DFT results

The (Hᵢ–Ga_Sn) defect complex in rutile tin(IV) oxide (No. 136) (charge +1, spin 1/2, about C1 symmetry, nucleus: Ga with 6 O at 1.88 to 2.25 Å, part of the defect, 2.25 Å from the atom with the most spin) was studied in HSE06 (remark: the isotropic part lacks core polarization), where its ⁶⁹Ga isotropic hyperfine coupling equals -18.5 MHz and its axial hyperfine coupling constant b of ⁶⁹Ga (with A∥ = a + 2b) equals 0.36 MHz. gaseous Sn(OH)(iPr-amd) (name: (N,N'-diisopropylacetamidinato)(hydroxo)tin) was studied in ωB97M-V without VV10//ωB97X-D3(BJ) (remark: not checked against measurements), where its average static electronic dipole polarizability equals 24.0 Å³. the aqueous oxidation of the Ge-H bond of GeH(SiH3)2-H (a cluster model of SiGe) by H2SO5 (3 further explicit waters, etchant at 1 mol/L, its parts already together, one-step oxidation) was studied in ωB97M-V/SMD//B3LYP-D4 (remark: this method missed its lab check; the change with temperature is unreliable; B3LYP-D4 and ωB97M-V disagree, so the saddle may be misplaced; probably too high, as this functional overestimates saddles with a long O-O bond; ωB97M-V's barriers for Ge and SiGe are far above those from measured etch rates), where its activation free energy at 80 °C (largest rise from the reactants or any earlier minimum) equals 139.0 kJ/mol, its log10 of the per-bond transition state theory rate in s⁻¹ at 80 °C with 1 M preformed etchant complex equals -7.7, its activation free energy at 130 °C (largest rise from the reactants or any earlier minimum) equals 147.6 kJ/mol and its log10 of the per-bond transition state theory rate in s⁻¹ at 130 °C with 1 M preformed etchant complex equals -6.2. Within r²SCAN+rVV10, a free-standing (001) film of 6 cation layers cut from tetragonal (P42/nmc) ZrO2 (indexed on a 3.6 × 3.6 × 5.2 Å cell, with 1 HCl taken up on each face per 26 Å² cell) (remark: not checked against measurements; the film left that phase as it relaxed, and what it became depends on the search; the bare film is only metastable) is found to have an integral adsorption energy per HCl, starting from the uncovered film (negative for exothermic uptake) of -1.814 eV. Within HSE06 on r²SCAN geometries, a Ga atom (bonded to 4 O at 1.83 to 1.87 Å) in amorphous Ga-Zn mixed oxide with a molar Ga-to-Zn ratio of 1:1 (quenched structure 8, no defects) (remark: such values missed their lab check; a learned potential made the glass) is found to have a C_Q (e²qQ/h) of ⁷¹Ga of 20.2 MHz. Ga-site vanadium in indium gallium zinc oxide (InGaZnO₄) (No. 10) (Ga and Zn ordered in rows, charge 0, spin 1, about Cs symmetry, nucleus: In with 6 O at 2.15 to 2.21 Å, 3.63 Å from the atom with the most spin, mean of 2 alike) was studied in DD-PBE0 on HSE06 geometries (remark: the isotropic part lacks core polarization), where its isotropic hyperfine coupling constant a_iso for ¹¹⁵In equals 25.5 MHz and its anisotropic ¹¹⁵In hyperfine interaction constant b (A∥ = a + 2b) equals 0.99 MHz. Within RPBE//r²SCAN+rVV10, the reaction 1/2 F2(g) → F(surface) on F adsorbed on clean W(100), coverage 30.0 nm⁻² (surface unit cell of 0.80 nm²) (remark: r2SCAN+rVV10 missed its lab check; a rebuilt layer, which a real surface needn't reach; r2SCAN+rVV10's magnetism here may be an artefact) is found to have a coverage-averaged reaction energy, 0 → this coverage of -3.28 eV and a mean differential reaction energy over the coverage step from 20.0 per nm² to this coverage of -2.84 eV. the polar Pca2₁ phase of HfO₂ with 6.25 cat.% Si and 6.25 cat.% Ti (zero stress, single Hf₂₈Si₂Ti₂O₆₄ SQS cell, homogeneous polarization switching with polar and spacer layers interchanged) was studied in r²SCAN+rVV10 (remark: the polar phase is strongly distorted), where its cell volume per cation at the saddle point equals 34.01 Å³ and its theoretical band gap (at the transition state) equals 3.69 eV.